Simulation summary

Compound & System & Method & Remark & Result \\
\hline
reaction Rh(MeCp)* → Rh* + (MeCp)* on Rh(211) & - & harmonic transition-state theory on r2SCAN+rVV10//rev-vdW-DF2 & the same calculation in rev-vdW-DF2 missed its lab check on barriers; the slab's lower magnetic state isn't used & log10 of the rate constant of the forward reaction in s⁻¹ at 200 °C 7.2; log10 of the rate constant of the forward reaction in s⁻¹ at 300 °C 8.1; log10 of the rate constant of the forward reaction in s⁻¹ at 400 °C 8.8; log10 of the reverse rate constant in s⁻¹ at 300 °C, per site at unit coverages 9.3 \\
reaction [Ru(CH3N5)(OH)(H2O)4]²⁺ ⇌ [Ru(CH3N5)(OH)2(H2O)3]⁺ + H⁺ in aqueous solution & ligand, in any protonation state: 5-aminotetrazolate & r2SCAN-D4/SMD//B3LYP-D4 with no outer waters and a literature proton hydration energy & the same calculation in ωB97M-V/SMD missed its lab check; the method's mean absolute error on like measurements is 4.0 log units & pKa value at 25 °C -1.8 \\
gaseous AgCl(PMe3) & name: chloro(trimethylphosphine)silver & r2SCAN-D4//ωB97X-D3(BJ) & not checked against measurements; the ion is at best metastable; a dipole-bound anion wouldn't show in this basis & adiabatic EA -0.09 eV \\
H-covered Si(111) & reaction GaCl3(g) + H* → GaCl2* + HCl(g) (exchange with a surface group; the two bonds swap partners) at a surface Si atom, 1.15 nm² cell & transition-state theory on RPBE//r2SCAN+rVV10 & not checked against measurements & log10 r (r in s⁻¹ per free site), from the gas phase at 1 Torr and 400 °C -9.9; log10 r (r in s⁻¹ per free site), from the gas phase at 1 Torr and 600 °C -7.0; log10 r (r in s⁻¹ per free site), from the gas phase at 1 Torr and 800 °C -5.2; log10 r (r in s⁻¹ per free site), from the gas phase at 1 Torr and 1000 °C -3.9 \\
amorphous oxide with a metal composition of In:Ga:Zn = 1:3:6 & O atom (bonded to 1 In, 1 Ga and 1 Zn; 3.44 Å from the defect) at interstitial H (charge -1; as H on metal; nearest metals Ga at 1.6 Å, In at 2.4 Å, Zn at 2.9 Å, Ga at 2.9 Å and Ga at 3.0 Å) & HSE06 on r2SCAN geometries & such values missed their lab check; a learned potential made the glass; usually not the lowest form at this charge & C_Q(¹⁷O) 6.09 MHz \\
fluorinated bixbyite In2O3(111) with 3.4 F/nm² & reaction In(NH3)* + NH3(g) → In(NH3)2* at a top In atom (originally bonded to 3 O and 3 F), surface unit cell of 1.78 nm² & RPBE//r2SCAN+rVV10 & not checked against measurements; a state may be metastable & ligand uptake energy (negative = exothermic) 0.45 eV \\
amorphous InGaZnO4 cooled from the melt at 270 K/ps & O atom (bonded to 1 In and 2 Ga; 3.86 Å from the defect) at an O vacancy (charge +2; the missing O was bonded to 1 In and 2 Ga; nearest metals Ga at 2.1 Å, In at 2.2 Å, Ga at 2.4 Å, Zn at 3.0 Å and Ga at 3.0 Å) & LAK on r2SCAN geometries & such values missed their lab check; a learned potential made the glass; includes a lasting rearrangement of the glass & C_Q(¹⁷O) 4.50 MHz \\
reaction MoCl4* + B* → MoCl3* + BCl* on the Mo(111) surface & - & rev-vdW-DF2 & this method puts whole depositions too far uphill & ΔEr (each adsorbed species calculated separately) -1.35 eV \\
intermediate 2 of the aqueous Si(NH2)2F-NHSiH3 + H2PO4⁻ reaction (silicon nitride cluster model, Si–N cleavage) & 3 further explicit waters, etchant at 1 mol/L, associative path; at this point: adduct & B3LYP-D4/C-PCM & - & Si–N distance to the leaving group 1.964 Å; interatomic distance between Si and O in the new bond 1.655 Å; angle between the newly formed bond and the leaving-group bond 91 deg \\
pristine Cu(111) & reaction Ru(EtCp)2 → C14H17Ru* + H* (by C-H scission; Ru(EtCp)2 = bis(ethylcyclopentadienyl)ruthenium) at a full inhibitor layer of ethanol (bound by EtOH → C2H5O* + ½ H2; 4.7 per nm²), 1.48 nm² surface unit cell & r2SCAN+rVV10 & an unconfirmed saddle; the inhibitors move aside, over an unknown barrier & d(C–H) of the reacting pair at the TS 1.77 Å; d(H–Cu) of the reacting pair at the TS 1.76 Å; d(C–Cu) of the reacting pair at the TS 2.17 Å \\
a-SiO2 with an OH site density of 4.1 sites/nm² & reaction O-H* + MoO2Cl2 → O-MoO2Cl* + HCl at a full inhibitor layer of butyltrihydroxysilane (bound by Si(nBu)(OH)3 + H* → SiC4H11O2* + H2O; 2.8 per nm²), less one molecule per cell,, surface cell area 1.45 nm², p = 10 Pa & transition-state theory on HSE06-D3(BJ)//r2SCAN+rVV10 & not checked against measurements; one patch of a glass that a learned potential made; the slab has a lower form; with estimated vibrations & log10(net TOF / s⁻¹) at 250 °C, without competing reactions 4.1; log10(net TOF / s⁻¹) at 400 °C, without competing reactions 3.3; log10(net TOF / s⁻¹) at 550 °C, without competing reactions 2.5 \\
a-Si3N4 slab terminated by NH2 (4.3 nm⁻²) and NH (4.3 nm⁻²) & reaction N-[C4H8O]* + Hf(NEtMe)4 → N-Hf(NEtMe)3* + [C4H8O]NEtMe* (Hf(NEtMe)4 = tetrakis(ethylmethylamido)hafnium) at a full inhibitor layer of butanal (bound by butanal → C4H8O*; 0.9 per nm²), 1.16 nm² surface unit cell & rev-vdW-DF2//r2SCAN+rVV10 & not checked against measurements; an unconfirmed saddle; its edge-sharing tetrahedra may be unusually reactive; one patch of a glass that a learned potential made; the slab has a lower form & apparent activation energy relative to the separated reactants 1.45 eV \\